DFT results

compound & system & functional & remark & a_iso(¹¹B) [MHz] & b(¹¹B) (A∥ = a + 2b) [MHz] \\
\hline
c-boron nitride & silicon-silicon pair (Si_B–Si_B), charge +1, spin 1/2, about C2v symmetry, nucleus: B with 4 N at 1.53 to 1.58 Å, 2.55 Å from the atom with the most spin, mean of 2 alike & r2SCAN on HSE06 geometries & in a test radical the isotropic part was over 25% off the all-electron value & 7.34 & 1.32 \\